{"compound": "BaSmFe₂O₅", "space_group": "P4/mmm, no. 123", "method": "GGA-PBEsol", "formation enthalpy [eV per atom]": -2.21}
{"compound": "GaPO₄", "space_group": "C2/m, no. 12", "method": "r2SCAN meta-GGA", "remark": "doubtful", "directional harmonic mean hole mass ⟨1/mh*⟩⁻¹ [m_0]": 4.378}